DFT results

| formula | space group | system | functional | lowest Γ-point phonon frequency excluding acoustic modes (imaginary reported as negative) [cm-1] |
|---|---|---|---|---|
| LuTaO4 | P21 | - | PW91 | 107.3 |
| D03 Cu3Al | Fm-3m | - | MACE-MPA-0 (machine-learned potential) | 151.5 |
| Mg2HgSeTe2 | I-4m2 | +3.6% biaxial strain in the (001) plane, other dimensions held | PET-MAD-S 1.6 (machine-learned potential) | 36.71 |
| Nb3TaCo12 | P4/mmm, tetragonal | - | PET-OMat-S (machine-learned potential) | 124.4 |
| 3R-calcium disilicide | - | ε_biax = -2.4% in the (0001) plane | PBEsol | 175.5 |
| HfWC | P3m1, trigonal | - | vdW-DF2 | 100.6 |
| Na4Zn2CS2 | P4/mmm | - | PET-OMat-S (machine-learned potential) | 50.26 |
| rutile tin dioxide | - | [001] axis strained uniaxially by -2% | PET-OMat-S (machine-learned potential) | -74.35 |